DFT results

Compound & Space group & Theory & Remark & E_f [eV atom⁻¹] \\
\hline
Cu₁₂InGaSn₂ & P6̄m2 & GGA-PBEsol & - & 0.0 \\
MoWRu₄Ni₄ & Amm2 & MS2 & doubtful: it includes the strain energy of another functional's geometry & 0.2 \\